LDA predicts that the (101) surface of Zr5AlPb2 intermetallic (space group I4/mcm) (t_film = 12.3 Å) (remark: doubtful: it includes the strain energy of another functional's geometry) has a surface energy of 1.82 J/m².